First-principles data

r²SCAN predicts that InAsF6 (R-3) has a m*_DOS (electrons) of 1.8 mₑ, an electron effective density of states (Nc) at 300 K of 6e+19 cm^-3, an energy difference between the first and second conduction bands of 2.10 eV, a hole effective mass m_h* of 5.1 mₑ, a hole density-of-states effective mass of 15 mₑ and an effective density of states for holes at T = 300 K of 1.4e+21 cm^-3.
r²SCAN gives O5PaU (No. 15) a m*_DOS (electrons) of 4.8 mₑ, an electron effective density of states (Nc) at 300 K of 2.6e+20 cm^-3, a splitting between the lowest CB and the next like-spin CB of 0.06 eV, a hole density-of-states effective mass of 39 mₑ, an effective density of states for holes at T = 300 K of 6.2e+21 cm^-3 and a spacing between the uppermost valence band and the next one of like spin of 0.00 eV.
r²SCAN+rVV10 predicts that At3Cl3Zr2 (No. 38) has a m*_DOS (electrons) of 3.5 mₑ, an electron effective density of states (Nc) at 300 K of 1.6e+20 cm^-3, an energy difference between the first and second conduction bands of 0.18 eV, a hole effective mass m_h* of 0.27 mₑ, a hole density-of-states effective mass of 2.2 mₑ and an effective density of states for holes at T = 300 K of 8.3e+19 cm^-3.
r²SCAN gives AsBiCu2O6 (No. 62) a m*_DOS (electrons) of 10 mₑ, an electron effective density of states (Nc) at 300 K of 8.4e+20 cm^-3, a splitting between the lowest CB and the next like-spin CB of 0.00 eV, a hole effective mass m_h* of 3.9 mₑ, a hole density-of-states effective mass of 3.8 mₑ and an effective density of states for holes at T = 300 K of 1.8e+20 cm^-3.
r²SCAN+rVV10 predicts that AcCeLi2Se4 (No. 10) has a m*_DOS (electrons) of 1.4 mₑ, an electron effective density of states (Nc) at 300 K of 4e+19 cm^-3, a splitting between the lowest CB and the next like-spin CB of 0.03 eV, an exchange splitting between the conduction band minima of the two spin channels of 0.11 eV, a hole density-of-states effective mass of 17 mₑ and an effective density of states for holes at T = 300 K of 1.7e+21 cm^-3.
r²SCAN+rVV10 gives C4H9FNO3P (No. 19) a m*_DOS (electrons) of 1.0 mₑ, an electron effective density of states (Nc) at 300 K of 2.6e+19 cm^-3, an energy difference between the first and second conduction bands of 0.47 eV, a hole effective mass m_h* of 19 mₑ, a hole density-of-states effective mass of 14 mₑ and an effective density of states for holes at T = 300 K of 1.3e+21 cm^-3.
r²SCAN predicts that KO6SrTbW (No. 216) has a m*_DOS (electrons) of 3.7 mₑ, an electron effective density of states (Nc) at 300 K of 1.8e+20 cm^-3, an energy difference between the first and second conduction bands of 0.00 eV, a hole effective mass m_h* of 2.5 mₑ, a hole density-of-states effective mass of 8.0 mₑ and an effective density of states for holes at T = 300 K of 5.7e+20 cm^-3.
r²SCAN+rVV10 predicts that AgSTeY (No. 166) has a m*_DOS (electrons) of 2.2 mₑ, an electron effective density of states (Nc) at 300 K of 8.2e+19 cm^-3, an energy difference between the first and second conduction bands of 0.51 eV, a hole effective mass m_h* of 1.0 mₑ, a hole density-of-states effective mass of 2.7 mₑ and an effective density of states for holes at T = 300 K of 1.1e+20 cm^-3.
r²SCAN+U gives BiNi2O6Sm (No. 146) a m*_DOS (electrons) of 0.43 mₑ, an electron effective density of states (Nc) at 300 K of 7.1e+18 cm^-3, a splitting between the lowest CB and the next like-spin CB of 2.97 eV, an exchange splitting between the conduction band minima of the two spin channels of 0.02 eV, a hole effective mass m_h* of 6.0 mₑ and a hole density-of-states effective mass of 8.7 mₑ.
r²SCAN+rVV10 gives RbNdSnBr6 (P312) a m*_DOS (electrons) of 3.9 mₑ, an electron effective density of states (Nc) at 300 K of 2e+20 cm^-3, an energy difference between the first and second conduction bands of 0.08 eV, a hole effective mass m_h* of 4.6 mₑ, a hole density-of-states effective mass of 5.3 mₑ and an effective density of states for holes at T = 300 K of 3.1e+20 cm^-3.
r²SCAN+U+rVV10 predicts that KMo2O2Cl7 (C2/c) has a m*_DOS (electrons) of 5.8 mₑ, an electron effective density of states (Nc) at 300 K of 3.5e+20 cm^-3, a splitting between the lowest CB and the next like-spin CB of 0.00 eV, an exchange splitting between the conduction band minima of the two spin channels of 0.25 eV, a hole effective mass m_h* of 11 mₑ and a hole density-of-states effective mass of 7.5 mₑ.
r²SCAN gives AgCl8Li2Ru (No. 10) a m*_DOS (electrons) of 4.3 mₑ, an electron effective density of states (Nc) at 300 K of 2.3e+20 cm^-3, a splitting between the lowest CB and the next like-spin CB of 0.02 eV, a hole effective mass m_h* of 1.1 mₑ, a hole density-of-states effective mass of 3.2 mₑ and an effective density of states for holes at T = 300 K of 1.4e+20 cm^-3.
r²SCAN+U gives Ca3O12Ti5 (No. 15) a m*_DOS (electrons) of 7.0 mₑ, an electron effective density of states (Nc) at 300 K of 4.7e+20 cm^-3, a splitting between the lowest CB and the next like-spin CB of 0.00 eV, a hole density-of-states effective mass of 20 mₑ, an effective density of states for holes at T = 300 K of 2.2e+21 cm^-3 and a spacing between the uppermost valence band and the next one of like spin of 0.00 eV.
r²SCAN predicts that LiN4ReSr2 (No. 11) has a m*_DOS (electrons) of 0.95 mₑ, an electron effective density of states (Nc) at 300 K of 2.3e+19 cm^-3, an energy difference between the first and second conduction bands of 0.99 eV, a hole effective mass m_h* of 2.1 mₑ, a hole density-of-states effective mass of 4.7 mₑ and an effective density of states for holes at T = 300 K of 2.5e+20 cm^-3.
r²SCAN+rVV10 predicts that K2BaNpTe4 (P2/m) has a m*_DOS (electrons) of 8.6 mₑ, an electron effective density of states (Nc) at 300 K of 6.3e+20 cm^-3, a splitting between the lowest CB and the next like-spin CB of 0.00 eV, a hole effective mass m_h* of 1.1 mₑ, a hole density-of-states effective mass of 1.8 mₑ and an effective density of states for holes at T = 300 K of 6.2e+19 cm^-3.
r²SCAN+rVV10 predicts that C6H18Si2Te (C2/c) has a m*_DOS (electrons) of 1.9 mₑ, an electron effective density of states (Nc) at 300 K of 6.5e+19 cm^-3, an energy difference between the first and second conduction bands of 0.00 eV, a hole effective mass m_h* of 4.0 mₑ, a hole density-of-states effective mass of 3.9 mₑ and an effective density of states for holes at T = 300 K of 1.9e+20 cm^-3.
r²SCAN predicts that C2CuO6Rb2 (No. 12) has a m*_DOS (electrons) of 13 mₑ, an electron effective density of states (Nc) at 300 K of 1.1e+21 cm^-3, a splitting between the lowest CB and the next like-spin CB of 2.89 eV, a hole effective mass m_h* of 3.7 mₑ, a hole density-of-states effective mass of 10 mₑ and an effective density of states for holes at T = 300 K of 8.1e+20 cm^-3.
r²SCAN+U predicts that CoMgO6Te (No. 163) has a m*_DOS (electrons) of 7.0 mₑ, an electron effective density of states (Nc) at 300 K of 4.6e+20 cm^-3, a splitting between the lowest CB and the next like-spin CB of 0.00 eV, a hole effective mass m_h* of 8.5 mₑ, a hole density-of-states effective mass of 13 mₑ and an effective density of states for holes at T = 300 K of 1.2e+21 cm^-3.
r²SCAN+rVV10 gives HgSe2Zn (No. 62) a m*_DOS (electrons) of 0.16 mₑ, an electron effective density of states (Nc) at 300 K of 1.6e+18 cm^-3, an energy difference between the first and second conduction bands of 1.02 eV, a hole effective mass m_h* of 0.36 mₑ, a hole density-of-states effective mass of 0.71 mₑ and an effective density of states for holes at T = 300 K of 1.5e+19 cm^-3.
r²SCAN predicts that AgF6InMg (No. 102) has a m*_DOS (electrons) of 0.52 mₑ, an electron effective density of states (Nc) at 300 K of 9.5e+18 cm^-3, an energy difference between the first and second conduction bands of 1.49 eV, a hole effective mass m_h* of 4.5 mₑ, a hole density-of-states effective mass of 20 mₑ and an effective density of states for holes at T = 300 K of 2.3e+21 cm^-3.
r²SCAN+rVV10 predicts that Pb2YUS6 (R3) has a m*_DOS (electrons) of 7.6 mₑ, an electron effective density of states (Nc) at 300 K of 5.2e+20 cm^-3, a splitting between the lowest CB and the next like-spin CB of 0.03 eV, a hole density-of-states effective mass of 17 mₑ, an effective density of states for holes at T = 300 K of 1.7e+21 cm^-3 and a spacing between the uppermost valence band and the next one of like spin of 0.13 eV.
r²SCAN gives Ag2IrF7 (C2/c) a m*_DOS (electrons) of 8.6 mₑ, an electron effective density of states (Nc) at 300 K of 6.4e+20 cm^-3, an energy difference between the first and second conduction bands of 0.00 eV, a hole effective mass m_h* of 6.1 mₑ, a hole density-of-states effective mass of 8.7 mₑ and an effective density of states for holes at T = 300 K of 6.5e+20 cm^-3.
r²SCAN+rVV10 predicts that Br6InScSn (No. 149) has a m*_DOS (electrons) of 11 mₑ, an electron effective density of states (Nc) at 300 K of 8.8e+20 cm^-3, an energy difference between the first and second conduction bands of 0.00 eV, a hole effective mass m_h* of 1.3 mₑ, a hole density-of-states effective mass of 1.6 mₑ and an effective density of states for holes at T = 300 K of 4.9e+19 cm^-3.
r²SCAN gives As2CaO8Sn (No. 12) a m*_DOS (electrons) of 0.47 mₑ, an electron effective density of states (Nc) at 300 K of 8.1e+18 cm^-3, an energy difference between the first and second conduction bands of 2.43 eV, a hole effective mass m_h* of 2.7 mₑ, a hole density-of-states effective mass of 4.5 mₑ and an effective density of states for holes at T = 300 K of 2.4e+20 cm^-3.